First-principles data

Q: What does GGA-PBEsol give for a (101)-oriented slab of tantalum diarsenide (about 10 Å thick, with P for the outermost As)?
A: The vacuum work function is 5.07 eV.

Task: estimate the TASK result for trinickel silicide (I4/mmm).
Answer: density of states within about 0.2 eV of the Fermi energy 0.854 states/eV per atom

Q: What does HSE give for filled β-Mn-type Mo3Ni2N (remark: doubtful: the average over energy may be far from the value at the Fermi level itself, and can even change the other way)?
A: The density of states within about 0.4 eV of the Fermi energy is 0.419 states/eV per atom.

Task: estimate the HISS result for a nanosheet of Fe2Ga2S5 (P6_3/mmc) (1 layer) (remark: not the ground state; doubtful).
Answer: conduction band minimum below the vacuum level 3.30 eV

Task: estimate the HSE result for the SnSTe (110) surface (Imma) (5.5 Å film).
Answer: conduction band minimum below the vacuum level 4.34 eV

Q: What does HSE give for Cu4In4Se7S (Imm2) (remark: doubtful: it includes the strain energy of another functional's geometry)?
A: The mixing energy relative to CuInS2 and CuInSe2 in the P-4m2 structure is 3.152 meV atom⁻¹.

Q: What does r2SCAN+rVV10 give for the MnCoCdSi (110) surface (P4mm) (7.8 Å film)?
A: The net spin moment is 0.94 Bohr magnetons per atom.

Q: What does r²SCAN give for a neutral N-on-As antisite in Ti3AsN (Cmcm) (30-atom cell, from the pure elements)?
A: The formation energy E_f is 1.09 eV.

Q: What does SCAN+rVV10 give for a nanosheet of HfPt2S3Se3 (Cm) (3 layers) (remark: doubtful)?
A: The conduction band minimum below the vacuum level is 5.21 eV.

Q: What does HISS give for the BaAg2SiSe2Te2 (100) surface (C2) (7.3 Å film)?
A: The conduction band minimum below the vacuum level is 3.35 eV.

Task: estimate the PET-MAD-S 1.6 (machine-learned potential) result for Mg6In2N (Fm-3m) (remark: without LO-TO splitting).
Answer: ω_max(Γ) 442 cm⁻¹

Q: What does HSE give for substitutional N on the C site (N(C)) in Ti2RhC (R-3m) (1 in 7)?
A: The density of states within about 0.4 eV of the Fermi energy is 0.440 states/eV per atom.